Calculated properties

Cd3AlGaSnO8 (space group Cm) / revTPSS (remark: doubtful: it includes the strain energy of another functional's geometry) / formation energy: -1.64 eV/atom
Hf2Ti3N5 (space group C2/m) / PBEsol / density of states within about 0.4 eV of the Fermi level: 0.376 states/eV per atom
NbWO4 (space group Cmmm), (010) slab, 3.5 Å film / PBEsol / mean distance to the nearest neighbour: 1.960 Å / distance between the film's outermost nuclei: 2.652 Å / shortest distance between two atoms: 1.915 Å
Mg2ZnSiO5 (space group Cmme) / rigid-ion Morse (force field) / bulk modulus: 150 GPa
ordered W0.5Mo0.5SSe (space group P-6m2), Nb_W, 1 in 4 / r²SCAN (remark: doubtful: it includes the strain energy of another functional's geometry) / substitution energy: -0.68 eV
ordered Hf0.5Ti0.5N (space group P4/mmm), (110) slab, 6.5 Å film / PBE (remark: doubtful: it includes the strain energy of another functional's geometry) / surface energy: 1.37 J/m2
ordered MoS1.5Se0.5 (space group C2/m) / PBE+D3(BJ) / calculated smallest direct gap: 1.389 eV
B1 CaS / AM05 / formation energy: -2.11 eV/atom; vs measured: formation enthalpy -482 kJ/mol (cubic)
Na2LiSn (space group P63/mmc) / LDA / lowest optical phonon at the zone centre (negative if imaginary): 48.67 cm⁻¹
hexagonal close-packed Li, (0001) slab, 7.6 Å film / PET-MAD-S 1.6 (machine-learned potential) / surface energy: 0.51 J/m2
Fe2NiAl3 (space group P-3m1) / PBE (remark: doubtful: it includes the strain energy of another functional's geometry) / energy of mixing from FeAl and NiAl in the Pm-3m structure: -18.19 meV/atom
TaV4Cr (space group F-43m) / LDA / density of states within about 0.4 eV of the Fermi level: 0.772 states/eV per atom
ordered In0.6Ga0.4P0.4As0.6 (space group R3m) / r²SCAN / formation energy: -0.38 eV/atom
ordered Sn0.125Si0.375Ge0.5 (space group Fmm2) / GFN1-xTB (tight binding) / volume: 24.2 Å³/atom
D022 TaAl3, (100) slab, 9.7 Å film / PBE / surface energy: 1.96 J/m2
NbMoSe4 (space group P-6m2) / r2SCAN+D3(BJ) / density of states within about 0.4 eV of the Fermi level: 0.392 states/eV per atom